Calculated properties

indium zinc oxide (amorphous, 1 In per 2 Zn), Zn atom (bonded to 4 O; 2.94 Å from the defect) at interstitial H (charge -1; as H on metal; nearest metals Zn at 1.7 Å, Zn at 1.7 Å, Zn at 2.6 Å, Zn at 2.7 Å and Zn at 2.9 Å)
functional: HSE06 on r2SCAN geometries
remark: such values missed their lab check; a learned potential made the glass; usually not the lowest form at this charge; includes a lasting rearrangement of the glass
quadrupole coupling C_Q of ⁶⁷Zn: -19.0 MHz

monoclinic HfO<sub>2</sub> (P2<sub>1</sub>/c), barium–vacancy complex (Ba<sub>Hf</sub>–V<sub>O</sub>), charge -1, spin 1/2, on the O site with 3 Hf at a mean 2.08 Å, about C1 symmetry, nucleus: O with 3 Hf at 2.06 to 2.17 Å, 3.71 Å from the atom with the most spin
functional: PBEsol on HSE06 geometries
isotropic ¹⁷O hyperfine coupling a: -6.77 MHz
axial ¹⁷O hyperfine coupling b (A∥ = a + 2b): -1.01 MHz
quadrupole coupling eQVzz/h of ¹⁷O: 1.50 MHz
net spin on the atom (in its Voronoi cell): 0.033 electrons

w-AlN, titanium–zirconium complex (Ti<sub>Al</sub>–Zr<sub>Al</sub>), charge 0, spin 1, about Cs symmetry, nucleus: N with 3 Al at 1.88 to 1.92 Å, 1 Ti at 2.04 Å and 1 Zr at 2.70 Å, 2.04 Å from the atom with the most spin
functional: PBEsol on HSE06 geometries
remark: the ground state is unsure
isotropic ¹⁴N hyperfine coupling a: -1.93 MHz
axial ¹⁴N hyperfine coupling b (A∥ = a + 2b): -0.42 MHz
quadrupole coupling eQVzz/h of ¹⁴N: -0.81 MHz
net spin on the atom (in its Voronoi cell): 0.055 electrons

indium gallium oxide (amorphous, 1 In per 5 Ga), O atom (bonded to 1 In and 2 Ga; 3.67 Å from the defect) at interstitial H (charge +1; as a hydroxyl; nearest metals Ga at 2.3 Å, Ga at 2.6 Å, Ga at 2.8 Å, Ga at 2.8 Å and Ga at 2.8 Å)
functional: DFT (r2SCAN)
remark: not checked against measurements; a learned potential made the glass; without the cell's charged background, about 0.2 eV higher per unit of positive charge; with the core hole its sign may differ
initial-state O 1s binding-energy shift (relative to its element's mean in the defect-free film): -0.26 eV
initial-state O 1s binding-energy shift (relative to the same atom without the defect): 0.02 eV

a single W adatom on bare NiAl(110), unreacted with the surface
functional: RPBE
remark: the same calculation in r2SCAN+rVV10 missed its lab check
binding energy against the free atom (positive if bound): 3.73 eV

Ga dangling bond (backed by three As) with added OH near the interface of Al2O3 on In0.5Ga0.5As(110), 1.1 Å into the In<sub>0.5</sub>Ga<sub>0.5</sub>As from interface 1, its upper (110) face against Al<sub>2</sub>O<sub>3</sub>
functional: DFT (r2SCAN)
remark: one site in one model; shallow levels aren't counted; a lower structure may be missing; the passivant also bonds to other atoms
stable charge across the gap of In0.5Ga0.5As: 0.00 e

free-standing (101) slab of nonpolar orthorhombic (Pbcn) Hf<sub>0.5</sub>Zr<sub>0.5</sub>O<sub>2</sub> with 8 cation layers, indexing cell: 4.9 × 5.7 × 5.2 Å, cation order: alternating Hf/Zr planes, adsorbates: none
functional: r2SCAN+rVV10
remark: not checked against measurements; it may have no barrier to the lower form; only metastable
energy above the lowest structure found for this film: 63 meV per cation
magnitude of the difference between its faces' vacuum levels: 0.06 eV

TiB<sub>2</sub> (P6/mmm), interstitial cadmium diffusion
functional: optB86b-vdW on r2SCAN geometries
remark: not checked against measurements
migration barrier (within the (001) plane): 2.54 eV
migration barrier (in all three dimensions): 3.00 eV
energy of the true interstitial above the lowest form, where it takes a host atom's site: 2.28 eV
migration barrier as a true interstitial, never resting on a host atom's site: 0.26 eV

the reaction Ti(CH3)2Cp2* + H* → Ti(CH3)Cp2* + CH4* on Si-terminated C49-TiSi2(021) (axes a < c < b)
functional: r2SCAN+rVV10//rev-vdW-DF2
remark: this method puts whole depositions too far uphill
reaction energy (each species adsorbed separately): -0.11 eV

bare Rh(111), band of the antisymmetric C-H stretch of CH3 bonded to Al and Rh (2 modes per cell) at the reacting site after the step AlMe3 → AlMe2* + Me*, 1.0 nm² cell
functional: r2SCAN+rVV10
remark: such values missed their lab check in r2SCAN+rVV10; the product may have lower forms
harmonic wavenumber (intensity-weighted mean): 3009 cm-1
anharmonic wavenumber (Morse estimate): 2876 cm-1
harmonic wavenumber with D in place of H: 2224 cm-1

a parallel bilayer of CdI2-type CaCl2 with its upper layer shifted 5/6 of the cell's long diagonal from AbC CaB stacking, sites lettered from the bottom, anions in capitals, AbC AbC is at 1/3
functional: r2SCAN+rVV10
remark: not checked against measurements
energy relative to AbC AbC stacking: 36.86 meV per unit cell
interlayer spacing between the facing atomic planes: 3.419 Å

WC (P-6m2), dissolved Be, rich limits set by the pure elements or spontaneous vacancies, ignoring other compounds
functional: optB86b-vdW on r2SCAN geometries
remark: not checked against measurements
equilibrium activation energy of diffusion as an interstitial, from its most stable site (W-rich): 5.15 eV
equilibrium activation energy of diffusion as an interstitial, from its most stable site (C-rich): 5.15 eV

clean monoclinic ZrO<sub>2</sub>(-111) surface, C atom (in C3H5O2; bonded to 3 H and C) of reacted EtCOOH (split into C3H5O2 (on Zr) and H (on O)), areal coverage of 0.75 per square nanometer
functional: r2SCAN on r2SCAN+rVV10 geometries
remark: other products may be lower
Bader charge of C (ground state): 0.04 e
Bader charge of C (with the core hole, counting its charge): -1.10 e
adsorbate's gain of Bader electrons with the core hole (which overstates the charge transfer): 0.11

β-Si<sub>3</sub>N<sub>4</sub> (0001) surface without adsorbates, N atom (bonded to 2 C and Hf) of intact adsorbed Hf(NEtMe)4, areal coverage of 0.67 per square nanometer
functional: PBEsol ΔSCF on r2SCAN+rVV10 geometries
remark: not checked against measurements; the surface is metastable, as it has a lower form; partly dissociated, with a bond stretched by over 18%
core-level N 1s binding-energy shift (relative to N bonded to 2 C and Hf in gaseous Hf(NEtMe)4): 0.53 eV

alpha-Al2O3 (R-3c), Cd on Al's site, charge 0, spin 1/2, about C1 symmetry, nucleus: O with 3 Al at 1.81 to 1.92 Å and 1 Cd at 2.05 Å, 2.81 Å from the atom with the most spin
functional: r2SCAN on HSE06 geometries
quadrupole coupling eQVzz/h of ¹⁷O: 2.08 MHz
net spin on the atom (in its Voronoi cell): 0.060 electrons

indium zinc oxide (amorphous, 1 In per 3 Zn), O atom (neighbours Zn at 1.94 Å (which has 3 O), Zn at 2.01 Å (4 O), Zn at 2.02 Å (4 O), Zn at 2.15 Å (4 O); 1.52 Å from the defect) at an O vacancy (charge +2; the missing O was bonded to 4 Zn; nearest metals Zn at 1.8 Å, Zn at 1.9 Å, Zn at 2.0 Å, Zn at 2.1 Å and Zn at 3.0 Å)
functional: LAK with a full core hole on r2SCAN geometries
remark: such values missed their lab check; a learned potential made the glass
shift of the onset of the O K-edge absorption (relative to the same atom without the defect): -0.16 eV
shift of the centroid of the O K-edge absorption (relative to the same atom without the defect): -0.30 eV

substitutional Li on the Ni site in amorphous Ni<sub>50</sub>Ta<sub>50</sub>, unweighted average over sites
functional: DFT (r2SCAN)
remark: a learned potential made the glass
Bader charge of Li: 0.81 e
Bader volume of Li: 2.7 Å³
magnetic moment of Li: 0 μB
distance from Li to its nearest atom: 2.29 Å

interstitial H in amorphous In2O3 (in cells of 150 atoms), S5 (150-atom structural model)
functional: HSE06 + transition-state theory with r2SCAN prefactors
remark: a learned potential made the glass; the activation energy is too high, to judge by measurements on In-Ga-Zn oxides
activation energy of the defect's diffusivity (charge +1, 100 to 400 °C): 1.19 eV
log10 of the diffusivity's Arrhenius prefactor in cm²/s (charge +1, 100 to 400 °C): -0.6

CuCl(110) surface, ligand transfer Cl* + BBr3 → Br* + BClBr2, which hands Br to a top Cu atom (originally bonded to 3 Cl), lateral cell area of 1.60 nm²
functional: transition-state theory on rev-vdW-DF2//r2SCAN+rVV10
remark: r2SCAN+rVV10 missed its lab check on barriers; the whole slab distorted, so it may not be the real surface
log10 of the rate of crossing the barrier in s⁻¹ (from the gas at 1 Torr, per free site, 150 °C): -0.6
log10 of the rate of crossing the barrier in s⁻¹ (from the gas at 1 Torr, per free site, 250 °C): -0.4
log10 of the rate of crossing the barrier in s⁻¹ (from the gas at 1 Torr, per free site, 350 °C): -0.3
log10 of the rate constant of crossing the barrier in s⁻¹ (from the adsorbed state, 150 °C): 6.3
log10 of the rate constant of crossing the barrier in s⁻¹ (from the adsorbed state, 250 °C): 7.3
log10 of the rate constant of crossing the barrier in s⁻¹ (from the adsorbed state, 350 °C): 8.0

isolated Sn adatom at the A step of stepped Ti(0001) (square microfacet)
functional: transition-state theory on RPBE with PBEsol's prefactor
remark: the same calculation in r2SCAN+rVV10 missed its lab check on barriers
rate per path of hopping along the step's foot (25 °C): 7.9e+08 s⁻¹
rate per path of hopping along the step's foot (100 °C): 3.7e+09 s⁻¹
rate per path of hopping along the step's foot (250 °C): 2.1e+10 s⁻¹
rate per path of hopping along the step's foot (400 °C): 5.7e+10 s⁻¹

indium gallium oxide (amorphous, 2 In per 1 Ga), O atom (bonded to 2 In and 1 Ga at 1.82 to 2.12 Å), sample 3, generated by quenching, no defect introduced
functional: r2SCAN with semicore states
remark: such values missed their lab check; a learned potential made the glass
quadrupole coupling C_Q of ¹⁷O: 5.82 MHz

Si(OEt)4 adsorbed on bare GaN(10-10), non-dissociative adsorption, θ = 0.55 nm⁻²
functional: ωB97M-V//r2SCAN+rVV10
remark: not checked against measurements; partly dissociated, with a bond stretched by over 18%
adsorption energy (negative if bound): -3.84 eV

wurtzite ZnO, silver–vacancy complex (Ag<sub>Zn</sub>–V<sub>Zn</sub>), ground-state configuration in each charge state
functional: hybrid DFT (HSE06)
remark: not checked against measurements
change in formation energy at a hydrostatic volume change of -1.5% (charge -1, Fermi level at the valence band top): 24 meV
change in formation energy at a hydrostatic volume change of +1.5% (charge -1, Fermi level at the valence band top): -50 meV
change in formation energy at -2% biaxial strain in the (001) plane (charge -1, Fermi level at the valence band top): 1 meV
change in formation energy at +2% biaxial strain in the (001) plane (charge -1, Fermi level at the valence band top): -140 meV
change in formation energy at -1% strain under uniaxial stress along [100] in the most favourable orientation (charge -1, Fermi level at the valence band top): -25 meV
change in formation energy at +1% strain under uniaxial stress along [100] in the most favourable orientation (charge -1, Fermi level at the valence band top): -55 meV

a-TiSi<sub>2</sub>O<sub>6</sub>, reaction Si-O + NH3 → Si-NH2 + H-O of one molecule with one Si-O bond, one reaction site chosen for a low transition state: 1.66 Å bond, attacked Si 4-fold coordinated by O, leaving O linked to 1 Si and 1 Ti at 142° from the bond
functional: PBE0-D3(BJ) on r2SCAN+rVV10 geometries
remark: a learned potential made the glass; the highest of 2 saddles
calculated gap of the cell at Γ (at the transition state): 5.82 eV

polar Pca2₁ phase of Hf<sub>0.5</sub>Zr<sub>0.5</sub>O<sub>2</sub> with 6.25 cat.% Sr and 12.5 cat.% Nb, σ = 0, Hf<sub>13</sub>Zr<sub>13</sub>Nb<sub>4</sub>Sr<sub>2</sub>O<sub>64</sub> SQS (one configuration), monodomain, direction 1 = longest axis, direction 3 = +P defined from the fluorite structure
functional: DFT (r2SCAN)
remark: not checked against measurements
piezoelectric constant e33: -1.25 C/m²
piezoelectric constant e31: -2.69 C/m²
piezoelectric constant e32: -2.26 C/m²
piezoelectric constant e15: -0.25 C/m²
piezoelectric constant e24: 0.98 C/m²

Al(CH₃)Cl₂ + HCl → AlCl₃ + CH₄ (gas-phase protonolysis)
functional: transition-state theory with Eckart tunneling on PBE0-D3(BJ)//ωB97X-D3(BJ)
remark: the same calculation in ωB97M-V missed its lab check on rates
log10 of the rate constant in cm³ molecule⁻¹ s⁻¹ (100 °C, high-pressure limit): -13.9
log10 of the rate constant in cm³ molecule⁻¹ s⁻¹ (200 °C, high-pressure limit): -13.8
log10 of the rate constant in cm³ molecule⁻¹ s⁻¹ (300 °C, high-pressure limit): -13.7
log10 of the rate constant in cm³ molecule⁻¹ s⁻¹ (400 °C, high-pressure limit): -13.6

pre-reactive complex in the gas-phase reaction of RhCl(CO)<sub>2</sub> with CH<sub>3</sub>C(O)OH forming Rh(CH<sub>3</sub>C(O)O)(CO)<sub>2</sub> and HCl, spin multiplicity 1
functional: PBE0-D3(BJ)//ωB97X-D3(BJ)
remark: not checked against measurements
enthalpy at 298 K relative to the separated reactants: -138.5 kJ/mol

Cl on O's site in amorphous In-Ga-Zn oxide (In:Ga:Zn = 2:2:1), mean over sites
functional: HSE06 (relaxed in HSE06)
remark: a learned potential made the glass; not checked against measurements; a lower hop is often missed; one hop doesn't show how mobile it is; the sites that gave a value needn't be typical
lowest single-hop barrier (charge +1, Cl moves to another place): 1.16 eV

Pb<sub>2</sub>ZrTiO<sub>6</sub> (R3m), platinum-on-lead substitution (Pt<sub>Pb</sub>), substitutional site 3a, coordination number 9 with O ligands, mean bond length at the site 2.77 Å
functional: DFT (r2SCAN)
remark: the spin is unsure
unpaired electrons (charge +4): 2
unpaired electrons (charge +3): 1
unpaired electrons (charge +2): 0.0
unpaired electrons (charge 0): 0.0
local moment on the Pt atom (charge +4, in its PAW sphere): 0.62 μB
local moment on the Pt atom (charge +3, in its PAW sphere): 0.36 μB

the reaction Ru(CH3)(Cp)* → Ru(Cp)* + CH3* on Ru(0001)
functional: harmonic transition-state theory on RPBE//rev-vdW-DF2
remark: the barrier may be far too high, as the top wasn't joined to the reactant; no saddle, as the path falls straight to the products
log10 of the backward rate constant in s⁻¹ (300 °C, per site at unit coverages): 4.2

SiH<sub>2</sub>I<sub>2</sub>* → SiHI<sub>2</sub>* + H* step on CsCl-type RuSi(110) with Ru/Si termination and a CO precoverage of 6.2 nm⁻², simulation cell of 0.97 nm² in the surface plane
functional: rev-vdW-DF2
remark: this method missed its lab check on clean surfaces' barriers; it may split as it lands
activation barrier from the adsorbed reactant: 0.54 eV

zinc-blende GaP (F-43m), O on P's site next to O on P's site, charge +2, C2v symmetry, local vibrational mode: the 5th highest of 6 found about its light atoms, shared by the defect's O and O, in a phonon gap
functional: DFT (r2SCAN)
remark: its lab check passed, but had no case like this
harmonic wavenumber: 296 cm-1
harmonic wavenumber (¹⁸O in place of ¹⁶O at both of the defect's O): 284 cm-1